Task: estimate the anisotropic Eliashberg theory in r²SCAN result for Y3C2 [P-3m1, no. 164].
Answer: r2SCAN superconducting critical temperature from the anisotropic Eliashberg equations 0.0 K